formula & space group & case & theory & work function Φ [eV] & observed \\
\hline
CsY$_{4}$Ge$_{5}$(0 1 0) & Cmcm, no. 63 & - & PBEsol & 1.51 & - \\
TiFe(2 2 1) & Pm$\bar{3}$m, no. 221 & no spin & r2SCAN & 3.98 & - \\
Fe$_{3}$Co$_{5}$(1 1 2) & Cmmm, no. 65 & - & r2SCAN & 4.36 & - \\
TiNiRh2 & P42/mmc & (112) surface, no spin & r2SCAN & 4.78 & - \\
CaPd$_{9}$Hg$_{2}$(1 1 6) & I4/mmm, no. 139 & - & r2SCAN & 4.46 & - \\
La2FeB10 & Pbam & (010) surface & r2SCAN & 3.76 & - \\
Re$_{25}$Ge$_{4}$(1 0 0) & I$\bar{4}$3m, no. 217 & - & r2SCAN & 4.66 & - \\
NbW$_{3}$Mo$_{2}$(3 3 2) & Imma, no. 74 & - & r2SCAN & 4.06 & - \\
Ca$_{5}$Au$_{2}$Tl$_{4}$(1 1 1) & Pbam, no. 55 & - & r2SCAN & 3.03 & - \\
MgPdBi(10$\bar{1}$1) & P6$_{3}$/mmc, no. 194 & - & r2SCAN+rVV10 & 4.26 & - \\
YZn$_{2}$(1 2 1) & Imma, no. 74 & - & r2SCAN & 3.64 & - \\
Ca$_{3}$NTe(2 1 1) & Pm$\bar{3}$m, no. 221 & - & r2SCAN & 2.66 & - \\
LiNbSeS(10$\bar{1}$0) & P6$_{3}$mc, no. 186 & - & r2SCAN+rVV10 & 3.51 & - \\
Zr$_{2}$W$_{3}$Os(02$\bar{2}$1) & R$\bar{3}$m, no. 166 & - & r2SCAN & 4.31 & - \\
ScNb2AlB4 & P63/mmc & (10-16) surface & r2SCAN & 4.10 & - \\
SnGeSbTe(0001) & R$\bar{3}$m, no. 166 & - & r2SCAN+rVV10 & 4.87 & - \\
RbAlTi$_{2}$N$_{4}$(0001) & R$\bar{3}$m, no. 166 & - & r2SCAN+rVV10 & 2.18 & - \\
NbW2B & Cmcm & (150) surface & PBEsol & 4.57 & - \\
Zr$_{8}$C$_{7}$Sb$_{2}$(0001) & P$\bar{3}$m1, no. 164 & - & r2SCAN & 4.98 & - \\
TiTc$_{2}$Si(2 1 0) & Fm$\bar{3}$m, no. 225 & - & r2SCAN & 4.10 & - \\
KLaTh$_{2}$Te$_{4}$(01$\bar{1}$8) & R$\bar{3}$m, no. 166 & - & r2SCAN & 2.72 & - \\
ZrSiSb(1 0 1) & Pnma, no. 62 & - & r2SCAN & 4.39 & - \\
BaPdPtIn$_{2}$(1 0 0) & P4/nmm, no. 129 & - & r2SCAN & 3.51 & - \\
VReFeSi & F-43m & (110) surface, no spin & r2SCAN & 4.74 & - \\
pyrite-type platinum dinitride(1 0 0) & - & - & r2SCAN & 4.86 & - \\
Heusler Au$_{2}$HfIn(1 1 1) & - & - & r2SCAN & 4.66 & - \\
Ru$_{2}$Nb$_{3}$O$_{10}$(1 0 3) & P4$_{2}$/mnm, no. 136 & - & r2SCAN & 5.28 & - \\
NiRhBi$_{4}$(0 1 1) & P2$_{1}$/c, no. 14 & no spin & r2SCAN+rVV10 & 4.17 & - \\
LaPd$_{5}$Hg$_{2}$(1 1 6) & I4/mmm, no. 139 & - & r2SCAN & 3.99 & - \\
YAu2 & I4/mmm & (112) surface & r2SCAN & 3.26 & - \\
pentatitanium trisilicide(11$\bar{2}$2) & P6$_{3}$/mcm, no. 193 & - & r2SCAN & 3.91 & Ti5Si3 (P63/mcm): work function 3.71 eV \\
Fe$_{3}$Pd$_{8}$(1 1 3) & C2/m, no. 12 & - & r2SCAN & 4.82 & - \\